{"formula": "CdAu3", "sg": "Pm-3m, No. 221", "case": "neutral point defect O_i, 32-atom cell, Cd-rich", "xc": "MACE-MPA-0 (machine-learned potential)", "formation energy [eV]": 0.32}
{"formula": "Hg4CdS5", "sg": "I-4m2, No. 119", "case": "neutral point defect Hg_i, 30-atom cell, from the pure elements", "xc": "MACE-MPA-0+D3(BJ) (machine-learned potential)", "formation energy [eV]": 1.68}
{"formula": "Sn3SiC4", "sg": "P-43m, No. 215", "case": "neutral point defect V_C, 32-atom cell, from the pure elements", "xc": "DFT (PBE)", "formation energy [eV]": 1.49}
{"formula": "PtFeSi4", "sg": "R-3m, No. 166", "case": "neutral point defect Si_i, 24-atom cell, from the pure elements", "xc": "DFT (PBEsol)", "formation energy [eV]": 2.24}
{"formula": "Nb2CN", "sg": "Pmm2, No. 25", "case": "neutral point defect V_Nb (next to 4 C and 2 N), 32-atom cell, from the pure elements", "xc": "PET-MAD-S 1.6 (machine-learned potential)", "formation energy [eV]": 5.12}
{"formula": "WS2", "case": "neutral W vacancy in a sheet, 36-atom cell, W-rich", "xc": "DFT (PBEsol)", "remark": "doubtful: it includes the strain energy of another functional's geometry", "formation energy [eV]": 6.95}
{"formula": "SnHfTe3S", "sg": "Pm, No. 6", "case": "neutral point defect V_Te (site 3 of 3), 24-atom cell, from the pure elements", "xc": "PBE+D3(BJ)", "formation energy [eV]": 0.91}
{"formula": "Hf3CN2", "sg": "P-3m1, No. 164", "case": "neutral point defect V_N, 24-atom cell, from the pure elements", "xc": "optB88-vdW", "remark": "doubtful: it includes the strain energy of another functional's geometry", "formation energy [eV]": 4.02}
{"formula": "Ga4TeSe3", "sg": "P3m1, No. 156", "case": "neutral point defect V_Se (site 2 of 3), 32-atom cell, from the pure elements", "xc": "DFT (PBEsol)", "remark": "doubtful: it includes the strain energy of another functional's geometry", "formation energy [eV]": 3.03}
{"formula": "Mg4GeSiO8", "sg": "P3m1, No. 156", "case": "neutral point defect V_O (site 4 of 4), 28-atom cell, from the pure elements", "xc": "DFT (PBEsol)", "remark": "doubtful", "formation energy [eV]": 4.28}
{"formula": "Ga2TeSe", "sg": "P-6m2, No. 187", "case": "neutral point defect V_Se, 32-atom cell, from the pure elements", "xc": "PET-OMat-S+D3(BJ) (machine-learned potential)", "formation energy [eV]": 3.01}
{"formula": "CuLi2O2", "sg": "Immm, No. 71", "case": "neutral point defect Li_Cu, 25-atom cell, from the pure elements", "xc": "MACE-MPA-0+D3(BJ) (machine-learned potential)", "formation energy [eV]": -2.17}
{"formula": "AlGa3In2As6", "sg": "Pm, No. 6", "case": "neutral point defect As_In (site 1 of 2), 24-atom cell, from the pure elements", "xc": "optB88-vdW", "remark": "doubtful: it includes the strain energy of another functional's geometry", "formation energy [eV]": 1.43}
{"formula": "NbW2VS8", "sg": "P3m1, No. 156", "case": "neutral point defect S_W (site 2 of 2), 36-atom cell, from the pure elements", "xc": "MACE-MPA-0 (machine-learned potential)", "remark": "doubtful: it includes the strain energy of another functional's geometry", "formation energy [eV]": 4.79}
{"formula": "tetragonal BiOBr", "case": "neutral point defect O_i, 24-atom cell, from the pure elements", "xc": "MACE-MPA-0 (machine-learned potential)", "remark": "doubtful: it includes the strain energy of another functional's geometry", "formation energy [eV]": 0.73}
{"formula": "Al5GaN6", "sg": "Cm, No. 8", "case": "neutral point defect V_N (site 6 of 6), 36-atom cell, from the pure elements", "xc": "TPSS", "remark": "doubtful: it includes the strain energy of another functional's geometry", "formation energy [eV]": 5.36}
{"formula": "MgZnO2", "sg": "P3m1", "case": "neutral O vacancy (next to 4 Zn), 32-atom cell, from the pure elements", "xc": "PW91", "remark": "doubtful: it includes the strain energy of another functional's geometry", "formation energy [eV]": 3.94}
{"formula": "Ga2AsP", "sg": "P3m1", "case": "neutral P-on-As antisite (site 1 of 3), 36-atom cell, from the pure elements", "xc": "revPBE", "remark": "doubtful: it includes the strain energy of another functional's geometry", "formation energy [eV]": -0.31}
{"formula": "CdZnMg5Se7", "sg": "Imm2, No. 44", "case": "neutral point defect V_Mg (site 3 of 5), 28-atom cell, from the pure elements", "xc": "r2SCAN meta-GGA", "formation energy [eV]": 4.67}
{"formula": "GaIn3N4", "sg": "P3m1, No. 156", "case": "neutral point defect V_In (site 2 of 3), 32-atom cell, from the pure elements", "xc": "DFT (PBE)", "formation energy [eV]": 5.94}
{"formula": "wurtzite BeTe", "case": "neutral point defect Be_i, 48-atom cell, Be-rich", "xc": "MS2", "remark": "doubtful: it includes the strain energy of another functional's geometry", "formation energy [eV]": 4.02}
{"formula": "GaIn3Se3S", "sg": "P3m1, No. 156", "case": "neutral point defect V_In (next to 1 In and 3 Se), 32-atom cell, from the pure elements", "xc": "r2SCAN meta-GGA", "remark": "doubtful: it includes the strain energy of another functional's geometry", "formation energy [eV]": 3.08}
{"formula": "SnGeSi2O8", "sg": "Cmm2, No. 35", "case": "neutral point defect V_O (next to 1 Ge, 1 Si and 1 Sn), 24-atom cell, from the pure elements", "xc": "MACE-MPA-0+D3(BJ) (machine-learned potential)", "formation energy [eV]": 5.19}
{"formula": "WMoN2", "sg": "P3m1", "case": "neutral N vacancy (next to 3 Mo and 1 W), 36-atom cell, from the pure elements", "xc": "r2SCAN+SOC", "remark": "doubtful: it includes the strain energy of another functional's geometry", "formation energy [eV]": 1.35}
{"formula": "4H-Ge", "case": "neutral point defect Li_i, 32-atom cell, from the pure elements", "xc": "DFT (PBE)", "remark": "doubtful", "formation energy [eV]": -0.10}
{"formula": "Ir2Pb2O7", "sg": "Fd-3m", "case": "neutral Ir vacancy, 44-atom cell, from the pure elements", "xc": "DFT (PBEsol)", "formation energy [eV]": 4.92}
{"formula": "Cd2SSe", "sg": "R-3m, No. 166", "case": "neutral point defect Cd_i, 28-atom cell, from the pure elements", "xc": "SevenNet-0 (machine-learned potential)", "formation energy [eV]": 1.52}
{"formula": "NbZrHfN3", "sg": "I4mm, No. 107", "case": "neutral point defect Nb_Hf, 30-atom cell, from the pure elements", "xc": "DFT (PBEsol)", "formation energy [eV]": 1.61}
{"formula": "HfZrO4", "sg": "Pmmn", "case": "neutral Hf-on-Zr antisite, 48-atom cell, from the pure elements", "xc": "DFT (PBE)", "remark": "doubtful", "formation energy [eV]": -0.07}
{"formula": "WC-type MoC", "case": "neutral point defect B_i, 36-atom cell, from the pure elements", "xc": "DFT (PBE)", "formation energy [eV]": 0.44}
{"formula": "monoclinic HfO2", "sg": "P21/c", "case": "neutral Hf interstitial, 24-atom cell, O-rich", "xc": "WC", "remark": "doubtful: it includes the strain energy of another functional's geometry", "formation energy [eV]": 15.92}
{"formula": "InBiO3", "sg": "R32, No. 155", "case": "neutral point defect H_i, 30-atom cell, from the pure elements", "xc": "SevenNet-l3i5 (machine-learned potential)", "formation energy [eV]": 0.28}